Within r2SCAN + Boltzmann transport with a constant mean free path, C14 Laves phase Ru2Zr (r2SCAN-relaxed structure) (remark: not checked against measurements) is found to have a transverse ordinary magnetoresistance Δρ/ρ_0 (three-axis mean, B × mean free path = 100 T·nm) of 4.1 %, a transverse ordinary magnetoresistance Δρ/ρ_0 (three-axis mean, B × mean free path = 1000 T·nm) of 78 %, a longitudinal orbital magnetoresistance Δρ/ρ at Bℓ = 100 T nm, averaged over three axes of 2.0 % and a longitudinal orbital magnetoresistance Δρ/ρ at Bℓ = 1000 T nm, averaged over three axes of 26 %. the gas-phase ion-pair formation e⁻ + WOCl4(NHMe2) → WOCl3(NHMe2)⁺ + Cl⁻ + e⁻ was studied in B2GP-PLYP-D3(BJ)//ωB97X-D3(BJ) (remark: not checked against measurements), where its reaction threshold energy from thermochemistry at 0 K equals 6.40 eV.